S substituting for Al at the Σ5 (310)[001] symmetric tilt grain boundary in θ-CuAl2, substituting for Al 2.5 Å from the boundary plane, one solute atom per 0.91 nm²
functional: r2SCAN meta-GGA
remark: not checked against measurements; the solute relaxes over 1 Å off that site
segregation energy from a substitutional site in bulk CuAl2 (negative if bound): -0.19 eV